DFT results

compound  system  method  remark  result
brookite TiO2 with 1 Te for Ti in 8 formula units  stress-free, space group P1  HSE06 on r²SCAN+rVV10 geometries  not checked against measurements; the brookite cell's phonons weren't tested  calculated bandgap energy 2.51 eV
antipolar orthorhombic (Pbca) ZrO2 with Mg on 6.25% of the cation sites and compensating vacancies on 3.12% of the O sites  stress-free, one quasi-random Zr30Mg2O62 cell  LDA  not checked against measurements  calculated bandgap energy (counting any defect levels) 3.65 eV
monoclinic (P21/c) Hf0.5Zr0.5O2 with Gd on 3.12% and Sc on 3.12% of cation sites and compensating vacancies on 1.56% of O sites  fully relaxed, single Hf15Zr15GdScO63 SQS  r²SCAN+rVV10  not checked against measurements; 4f levels left out  calculated bandgap energy (counting any defect levels) 4.02 eV
polar orthorhombic (Pca21) Hf0.5Zr0.5O2 with Lu on 6.25% of the cation sites and compensating vacancies on 1.56% of the O sites  (001) film at +2% biaxial strain, one quasi-random Hf15Zr15Lu2O63 cell  PBEsol  not checked against measurements  calculated bandgap energy (counting any defect levels) 3.40 eV
anatase-type TiO2 with Ti-site co-doping by 1 La and 1 P per 8 formula units  relaxed to zero stress, lowest-energy configuration sampled, SG P1  DD-PBE0 on r²SCAN+rVV10 geometries  not checked against measurements; the anatase cell is probably only metastable; the anatase cell is partly reconstructed  calculated bandgap energy 4.16 eV
rs-GaN with 18.8% Zr and 6.25% charge-compensating vacancies on the cation sites  fully relaxed, single Ga36Zr9N48 SQS  r²SCAN  the same calculation in HSE06 missed its lab check  calculated bandgap energy (counting any defect levels) 2.30 eV
silicon-doped tetragonal HfO2 (P42/nmc) with 6.25% of cation sites taken by Si and 1.56% of O sites empty without charge compensation  fully relaxed, single Hf30Si2O63 SQS  r²SCAN+rVV10  not checked against measurements; the tetragonal cell is distorted, and is tetragonal only on average  calculated bandgap energy (counting any defect levels) 1.85 eV
monoclinic (P21/c) HfO2 with La on 6.25% and Ce on 3.12% of cation sites and compensating vacancies on 1.56% of O sites  fully relaxed, single Hf29La2CeO63 SQS  HSE06  not checked against measurements  calculated bandgap energy (counting any defect levels) 3.73 eV
polar orthorhombic (Pca21) Hf0.5Zr0.5O2  Hf16Zr16O64 SQS (one configuration), (111) film strained biaxially by 0%, collective polarization reversal, o-t-o path  HSE06 on r²SCAN+rVV10 geometries  -  calculated bandgap energy (at the transition state) 6.03 eV
Sr/F co-substituted rutile TiO2 (1 Ti-site Sr and 2 O-site F per 16 f.u.)  relaxed to zero stress, lowest-energy configuration sampled, SG P1  HSE06 on r²SCAN+rVV10 geometries  not checked against measurements; the rutile cell can't hold a distortion that may lower it  calculated bandgap energy 3.50 eV
Y-doped ferroelectric orthorhombic HfO2 (Pca2_1) with 12.5% of the cations substituted, the dopants clustered on neighboring sites and charge-compensating vacancies on 3.12% of the O sites  no applied stress or strain, modeled with a Hf28Y4O62 cell  PBEsol  not checked against measurements  calculated bandgap energy (counting any defect levels) 4.00 eV
the 180° domain wall on (010) in polar orthorhombic (Pca21) ZrO2  with the tetragonal pattern reversed and the polar layers shifted by half a cell, at -1% biaxial strain across the polar axis  r²SCAN+rVV10  not checked against measurements  calculated bandgap energy (of a single domain, on the supercell's k-mesh) 4.40 eV; calculated bandgap energy (with the walls, on the supercell's k-mesh) 3.88 eV; valence band maximum referenced to the monodomain VBM 0.41 eV; conduction band minimum relative to that of a single domain -0.11 eV
ZrO2:Al (Pca2₁, 6.25% cation-site substitution, 1.56% of O sites vacant for charge balance)  in-plane cell vectors of the polar phase's (111) plane scaled by +2% biaxial strain, own orientation of lowest energy, one special quasi-random Zr30Al2O63 cell  HSE06 on r²SCAN+rVV10 geometries  not checked against measurements; the best-oriented polar phase is strongly distorted  calculated bandgap energy (counting any defect levels) 5.08 eV
layered hexagonal (held flat) GaN with Li on 12.5% of the cation sites and Nb on 12.5% of the cation sites  stress-free, one quasi-random Ga36Li6Nb6N48 cell  HSE06 on r²SCAN+rVV10 geometries  this method missed its lab check  calculated bandgap energy (counting any defect levels) 1.02 eV
Al-doped, O-deficient tetragonal HfO2 (P42/nmc) with Al on 12.5% of cation sites and compensating vacancies on 3.12% of O sites  in-plane cell vectors of the polar phase's (001) plane scaled by 0% biaxial strain, own orientation of lowest energy, one special quasi-random Hf28Al4O62 cell  HSE06 on r²SCAN+rVV10 geometries  not checked against measurements; the tetragonal cell is distorted, and is tetragonal only on average  calculated bandgap energy (counting any defect levels) 5.91 eV
Al0.83Sc0.17N with 8.33% cation-site La doping in the layered-hexagonal (h-BN-type) phase, layers held planar  fully relaxed, single Al36Sc8La4N48 SQS  HSE06 on r²SCAN+rVV10 geometries  this method missed its lab check  calculated bandgap energy (counting any defect levels) 2.67 eV
GaN in the flat-layer P6_3/mmc-type hexagonal structure (planarity imposed), with Ca on 12.5% and Ti on 12.5% of cation sites  fully relaxed, single Ga36Ca6Ti6N48 SQS  r²SCAN+rVV10  the same calculation in HSE06 missed its lab check  calculated bandgap energy (counting any defect levels) 1.67 eV
wurtzite AlN alloyed with Zn and Si at 8.33% and 8.33% of the cation sites, respectively  (0001) film, +3% epitaxial strain, one Al40Zn4Si4N48 SQS supercell  r²SCAN  the same calculation in HSE06 missed its lab check  calculated bandgap energy (counting any defect levels) 3.41 eV
an SnS-type monolayer of GeSe  at +2% strain along the zigzag axis with the other axis held, relaxed from a polar start  r²SCAN  not checked against measurements  calculated bandgap energy 1.95 eV
ilmenite-structured YAlO3  space group R-3, zero stress  HSE06 on r²SCAN+rVV10 geometries  not checked against measurements; the ilmenite-type cell's phonons weren't tested  calculated bandgap energy 6.57 eV
Pca2₁ HfO2 with La on 6.25% and Nb on 6.25% of the cation sites  (001) film, +2% epitaxial strain, one Hf28La2Nb2O64 SQS supercell  HSE06 on r²SCAN+rVV10 geometries  not checked against measurements  calculated bandgap energy (counting any defect levels) 4.64 eV
anti-aligned SnS2-on-HfS2 bilayer in the AbC AcB registry  stacking listed bottom to top, anions in uppercase, layers strained to a common in-plane lattice constant  optB86b-vdW  not checked against measurements  calculated bandgap energy 1.17 eV
polar α-In2Se3-type monolayer Ga2Se3 covered with a monolayer of PtSe2  1×1/1×1 stacking, polar layer strained to match, polarization pointing toward PtSe2 on its tetrahedral side  HSE06 on r²SCAN+rVV10 geometries  not checked against measurements  calculated bandgap energy 1.06 eV
Y-doped wurtzite AlN with Y on 33.3% of cation sites  fully relaxed, single Al32Y16N48 SQS  HSE06  this method missed its lab check  calculated bandgap energy (counting any defect levels) 3.93 eV